According to r2SCAN on HSE06 geometries, the C_Si–C_Si center in zinc-blende SiC (3C polytype, charge +1, spin 1/2, about Cs symmetry, nucleus: C with 4 C at 1.57 to 1.67 Å, part of the defect, 1.57 Å from the atom with the most spin) (remark: in a test radical the isotropic part was over 25% off the all-electron value) has an isotropic ¹³C hyperfine coupling a of -22.5 MHz and an axial ¹³C hyperfine coupling b (A∥ = a + 2b) of 0.65 MHz.
According to DD-PBE0 on HSE06 geometries, Ni_C in diamond (C) (charge -2, spin 1, about C3v symmetry, nucleus: C with 4 C at 1.53 to 1.55 Å, 3.92 Å from the atom with the most spin, mean of 6 alike) has an isotropic ¹³C hyperfine coupling a of 12.7 MHz, an axial ¹³C hyperfine coupling b (A∥ = a + 2b) of 1.24 MHz and a net spin on the atom (in its Voronoi cell) of 0.019 electrons.